Computed values

r²SCAN+rVV10 gives AlEt3 adsorbed on bare Ge(100), with buckled dimers (p(2×2)) (molecular adsorption, coverage 0.78 nm⁻²) (remark: at best metastable, as a reacted form is lower in r2SCAN+rVV10) an adsorbate net charge from Bader analysis of 0.06 e and an adsorbate-induced shift of the vacuum level of 0.00 eV.
rev-vdW-DF2 predicts that Ti(cyclo[CCHCHCHCHCH])(C6H6) adsorbed on N/Ti-terminated TiN(100) has a q_ads (Bader) of -0.13 e, a ΔWF on adsorption, 1.34 nm² per adsorbate of 0.09 eV and a highest unscaled harmonic adsorbate frequency ω_max of 3117 cm⁻¹.
rev-vdW-DF2 predicts that cyclo[CH₂CH₂CH₂CHCHCH]* on Mo(110) has a q_ads (Bader) of -0.93 e, a ΔWF on adsorption, 1.12 nm² per adsorbate of -0.75 eV and a highest unscaled harmonic adsorbate frequency ω_max of 2966 cm⁻¹.
rev-vdW-DF2 predicts that CH3CHCH adsorbed on Al-terminated γ-TiAl(110) has a q_ads (Bader) of -1.76 e, a ΔWF on adsorption, 1.37 nm² per adsorbate of -0.16 eV and a highest unscaled harmonic adsorbate frequency ω_max of 3002 cm⁻¹.
rev-vdW-DF2 gives surface-bound Pt(PF₃) on PtSi (011) in the b < a < c axis setting, Si-terminated a q_ads (Bader) of -0.58 e, a ΔWF on adsorption, 1.58 nm² per adsorbate of 0.06 eV and a highest unscaled harmonic adsorbate frequency ω_max of 848 cm⁻¹.
r²SCAN+rVV10 gives CoCp2 adsorbed on bare Ru(0001) (molecular adsorption, coverage 0.99 nm⁻²) an adsorbate net charge from Bader analysis of -0.06 e, a work function shift upon adsorption of -1.37 eV and an absolute Hirshfeld spin moment of the adsorbate of 1.15 μ_B.
rev-vdW-DF2 predicts that Zn(acac) adsorbed on Rh(111) (acac: acetylacetonate) has a q_ads (Bader) of -0.03 e, a ΔWF on adsorption, 1.01 nm² per adsorbate of -0.86 eV and a highest unscaled harmonic adsorbate frequency ω_max of 3029 cm⁻¹.
r²SCAN+rVV10 gives MeSO3H adsorbed on dried amorphous SiO2, with strained, exposed Si and 1.4 free OH per nm² (coverage 0.69 per nm², intact) (remark: one small patch, and a learned potential made the glass; the surface is metastable, as it has a lower form; at best metastable, as a reacted form is lower in r2SCAN+rVV10) an adsorbate net charge from Bader analysis of -0.01 e and an adsorbate-induced shift of the vacuum level of -0.28 eV.
r²SCAN+rVV10 gives Al(NMe2)3 adsorbed on hydroxylated anatase TiO2(001), with 4.7 terminal OH per nm² (molecular adsorption, coverage 0.78 nm⁻²) (remark: the real surface's reconstruction is left out; at best metastable, as a reacted form is lower in r2SCAN+rVV10) an adsorbate net charge from Bader analysis of 0.43 e and an adsorbate-induced shift of the vacuum level of -1.00 eV.
rev-vdW-DF2 gives cyclo[C(CHCH₂)CHCHCHCH]* on Ni-terminated δ-Ni₂Si(100) (b < a < c setting) a q_ads (Bader) of -0.35 e, a ΔWF on adsorption, 1.05 nm² per adsorbate of -0.57 eV and a highest unscaled harmonic adsorbate frequency ω_max of 3122 cm⁻¹.
r²SCAN+rVV10 gives N₂ on (2×1) Si₀.₅Ge₀.₅(100) with the dimer dangling bonds saturated by hydrogen, one H per dimer atom (molecular adsorption, coverage 0.82 nm⁻²) (remark: one random arrangement of the alloy) an adsorbate net charge from Bader analysis of -0.02 e and an adsorbate-induced shift of the vacuum level of 0.02 eV.
r²SCAN+rVV10 predicts that OH on clean monoclinic HfO₂(001) (molecular adsorption, coverage 0.95 nm⁻²) (remark: the surface is metastable, as it has a lower form; a bond of the surface opens) has an adsorbate net charge from Bader analysis of -0.71 e, an adsorbate-induced shift of the vacuum level of -0.22 eV and an absolute Hirshfeld spin moment of the adsorbate of 0.00 μ_B.
r²SCAN+rVV10 gives SiHMe3 adsorbed on hydroxylated α-Al2O3(0001), with 15.3 bridging OH per nm² (coverage 0.73 per nm², intact) an adsorbate net charge from Bader analysis of 0.01 e and an adsorbate-induced shift of the vacuum level of -0.11 eV.
r²SCAN+rVV10 predicts that SiCl₄/Cu(100), clean surface (molecular adsorption, coverage 0.99 nm⁻²) (remark: at best metastable, as a reacted form is lower in r2SCAN+rVV10) has an adsorbate net charge from Bader analysis of -0.05 e and a work function shift upon adsorption of -0.47 eV.
rev-vdW-DF2 predicts that the CHCCHC adsorbate on Ir(211) has a q_ads (Bader) of -0.70 e, a ΔWF on adsorption, 1.09 nm² per adsorbate of -0.42 eV and a highest unscaled harmonic adsorbate frequency ω_max of 3029 cm⁻¹.
r²SCAN+rVV10 gives acetic acid adsorbed on AlN(0001), with NH2 on three in four of the top Al atoms and NH3 on the rest (molecular adsorption, coverage 1.00 nm⁻²) (remark: the slab has an unscreened polarization field; at best metastable, as a reacted form is lower in r2SCAN+rVV10) an adsorbate net charge from Bader analysis of -0.09 e and an adsorbate-induced shift of the vacuum level of 0.05 eV.
rev-vdW-DF2 predicts that surface-bound Ta(CH₃)₃ on silicon-terminated TaSi₂(10-12) (remark: the surface itself rearranges) has a q_ads (Bader) of 0.04 e, a ΔWF on adsorption, 1.53 nm² per adsorbate of -0.34 eV and a highest unscaled harmonic adsorbate frequency ω_max of 3000 cm⁻¹.
rev-vdW-DF2 gives atomic H adsorbed on Al/Ni-terminated NiAl(110) a q_ads (Bader) of -0.42 e, a ΔWF on adsorption, 0.94 nm² per adsorbate of -0.04 eV and a highest unscaled harmonic adsorbate frequency ω_max of 1069 cm⁻¹.
r²SCAN+rVV10 gives CH3COOH on the clean Ni(111) surface (molecular adsorption, coverage 1.20 nm⁻²) an adsorbate net charge from Bader analysis of -0.04 e, a work function shift upon adsorption of -1.15 eV and an absolute Hirshfeld spin moment of the adsorbate of 0.01 μ_B.
rev-vdW-DF2 gives Co(cyclo[C(CHCH3)CHCHCHCH]) adsorbed on Al/Co-terminated CoAl(110) (remark: the program warned about an electronic state) a q_ads (Bader) of -1.10 e, a ΔWF on adsorption, 0.91 nm² per adsorbate of -1.08 eV and a highest unscaled harmonic adsorbate frequency ω_max of 3056 cm⁻¹.
r²SCAN+rVV10 predicts that Ta(NtBu)(NEt2)3 adsorbed on a free sheet of graphene (molecular adsorption, coverage 0.68 nm⁻²) has an adsorbate net charge from Bader analysis of 0.00 e and a work function shift upon adsorption of -0.09 eV.
r²SCAN+rVV10 predicts that Hf(OEt)4 adsorbed on β-Si3N4(0001) with 6.0 F and 6.0 NH per nm² (molecular adsorption, coverage 0.67 nm⁻²) has an adsorbate net charge from Bader analysis of 0.05 e and an adsorbate-induced shift of the vacuum level of -0.52 eV.
r²SCAN+rVV10 predicts that atomic O adsorbed on bare θ-TaN(0001), ending in Ta (coverage 1.12 per nm²) (remark: the surface is metastable, as it has a lower form) has an adsorbate net charge from Bader analysis of -1.24 e, a work function shift upon adsorption of -0.06 eV and an absolute Hirshfeld spin moment of the adsorbate of 0.00 μ_B.
r²SCAN+rVV10 predicts that AlEt3 adsorbed on 4H-SiC(0001), with one H on each top Si atom (molecular adsorption, coverage 1.02 nm⁻²) has an adsorbate net charge from Bader analysis of -0.02 e and an adsorbate-induced shift of the vacuum level of 0.09 eV.
rev-vdW-DF2 gives the W(CH₃)F₅ adsorbate on W(110) (remark: some starts fell apart, so it may be short-lived) a q_ads (Bader) of -1.53 e, a ΔWF on adsorption, 1.14 nm² per adsorbate of 0.71 eV and a highest unscaled harmonic adsorbate frequency ω_max of 3010 cm⁻¹.
rev-vdW-DF2 predicts that CH₃CCH₃* on Si-terminated t-WSi₂(112) has a q_ads (Bader) of -1.08 e, a ΔWF on adsorption, 1.24 nm² per adsorbate of -0.33 eV and a highest unscaled harmonic adsorbate frequency ω_max of 3010 cm⁻¹.
r²SCAN+rVV10 predicts that AlMe3 adsorbed on amorphous Si2N2O with 1.7 NH2, 3.4 OH and 3.4 NH per nm² (coverage 0.85 per nm², intact) (remark: one small patch, and a learned potential made the glass; the surface is metastable, as it has a lower form) has an adsorbate net charge from Bader analysis of 0.05 e and an adsorbate-induced shift of the vacuum level of 0.63 eV.
rev-vdW-DF2 gives Ru(dmbd) adsorbed on Al-terminated RuAl(100) (dmbd: 2,3-dimethylbutadiene) a q_ads (Bader) of -1.56 e, a ΔWF on adsorption, 1.07 nm² per adsorbate of 0.09 eV and a highest unscaled harmonic adsorbate frequency ω_max of 3068 cm⁻¹.
r²SCAN+rVV10 gives HfCl₄ on a GaAs(110) slab terminated by one OH per top Ga atom and one H per top As atom (molecular adsorption, coverage 0.74 nm⁻²) (remark: the surface is metastable, as it has a lower form; at best metastable, as a reacted form is lower in r2SCAN+rVV10) an adsorbate net charge from Bader analysis of -0.10 e and an adsorbate-induced shift of the vacuum level of 1.32 eV.
rev-vdW-DF2 predicts that Al(CH3)3 adsorbed on Al-terminated θ-CuAl2(001) precovered with 1.6 hfac per nm² (1.83 nm² cell, hfac: hexafluoroacetylacetonate) (remark: the surface itself rearranges) has a q_ads (Bader) of -0.17 e, an adsorbate-induced work function change of -0.57 eV and a highest unscaled harmonic adsorbate frequency ω_max of 3021 cm⁻¹.
rev-vdW-DF2 predicts that dmap adsorbed on Ni/Si-terminated NiSi(111) (dmap: 1-dimethylamino-2-propoxide) has a q_ads (Bader) of -0.78 e, a ΔWF on adsorption, 1.16 nm² per adsorbate of -1.31 eV and a highest unscaled harmonic adsorbate frequency ω_max of 3043 cm⁻¹.
rev-vdW-DF2 predicts that surface-bound BBB on silicon-terminated NiSi₂(111) (remark: the surface itself rearranges) has a q_ads (Bader) of -1.84 e, a ΔWF on adsorption, 1.15 nm² per adsorbate of 0.21 eV and a highest unscaled harmonic adsorbate frequency ω_max of 958 cm⁻¹.